Calculated properties

CdO$_3$S (#148) by DFT-HSE06 → theoretical E$_g$^dir 4.87 eV, bandgap calculated with spin–orbit coupling (SOC) 4.70 eV
intermetallic YPt$_2$ZnGa (#119) by DFT-r2SCAN (remark: metallic, and in good metals electrons carry most of the heat) → K/μ 4.56, longitudinal wave speed c$_L$ 3.90 km/s, v$_t$ 1.61 km/s, average sound speed v$_{avg}$ 1.82 km/s, Debye characteristic temperature 206 K, theoretical minimum κ$_L$ 0.57 W/mK
C$_{14}$H$_9$BrN$_2$O$_2$ (#4) by r2SCAN+rVV10 shifted to the HSE06 gap → refractive index at 12° from [001] at a wavelength of 589 nm 1.89, refractive index for 589 nm light polarised parallel to the b-axis 1.96, 589 nm refractive index along an indicatrix axis inclined at 20° to a 1.99
thallium strontium neptunium bromide (TlSrNpBr$_6$) (#163) by r2SCAN+U → Br 4p PDOS per atom integrated over occupied states 5.5, occupied Br 4p band center relative to the valence band maximum -2.30 eV
La2CuGa3Al4 (P-4m2) by DFT-r2SCAN → partial DOS of La 5d states at E$_F$ per eV and La atom 0.35, partial DOS of La 4f states at E$_F$ per eV and La atom 0.085, partial DOS of Cu 3d states at E$_F$ per eV and Cu atom 0.043, partial DOS of Ga 4s states at E$_F$ per eV and Ga atom 0.031, partial DOS of Ga 4p states at E$_F$ per eV and Ga atom 0.18, partial DOS of Al 3p states at E$_F$ per eV and Al atom 0.11
CuGeSbZr (#129) by DFT-r2SCAN → mean net atomic charge of Zr from Bader analysis 1.50 e, mean net atomic charge of Cu from Bader analysis 0.00 e, mean net atomic charge of Ge from Bader analysis -0.64 e, mean net atomic charge of Sb from Bader analysis -0.86 e
intermetallic Y$_2$PtIn (#123) by DFT-r2SCAN → C11 125 GPa, C12 57.4 GPa, C13 67.0 GPa, C33 91.1 GPa, C44 40.4 GPa, C66 35.3 GPa
strontium zinc germanide (SrZnGe) (#194) by DFT-r2SCAN → lightness in the CIE L*a*b* color space 78, CIE a* -4, CIE b* 11, C*$_{ab}$ 12
Te2O5 (P21) by DFT-r2SCAN → hole effective mass along the b axis 2.2 m_e, m* of holes at 36° from the c-axis 4.5 m_e, effective hole mass along a direction tilted 36° from the normal to the b–c plane 8.7 m_e
scandium vanadium silicide (ScV$_5$Si$_5$) (#12) by DFT-r2SCAN → E$_f$ -0.64 eV/atom
intermetallic Ba$_3$Pt$_2$Sn$_4$ (#12) by DFT-r2SCAN → real part of the relative permittivity at 633 nm -0.87, imaginary part of the dielectric function at 633 nm 9.5
strontium lanthanum hydride (SrLa$_2$H$_8$) (#71) by DFT-r2SCAN → effective electron mass in the a direction 0.82 m_e, electron effective mass along c 1.1 m_e, conduction-band effective mass along b 1.8 m_e
O$_{12}$Sb$_5$Y$_3$ (#217) by DFT-r2SCAN → K/μ 1.52, longitudinal wave speed c$_L$ 4.88 km/s, v$_t$ 2.89 km/s, average sound speed v$_{avg}$ 3.20 km/s, Debye characteristic temperature 381 K, theoretical minimum κ$_L$ 0.95 W/mK
CN$_7$Ta$_8$ (#225) by DFT-r2SCAN → density of states at the Fermi level with spin-orbit coupling 0.39 per eV per atom, cohesive energy including spin-orbit coupling 7.27 eV/atom
Ho4CoCd (F-43m) by DFT-r2SCAN → distance between the nearest holmium and cobalt atoms 2.71 angstrom, smallest cadmium–cadmium separation d$_{min}$ 3.00 angstrom, distance between the nearest holmium and cadmium atoms 3.20 angstrom
intermetallic YPd$_4$CuIn$_2$ (#166) by DFT-r2SCAN → mean net atomic charge of Y from Bader analysis 1.73 e, mean net atomic charge of Pd from Bader analysis -0.72 e, mean net atomic charge of Cu from Bader analysis 0.19 e, mean net atomic charge of In from Bader analysis 0.48 e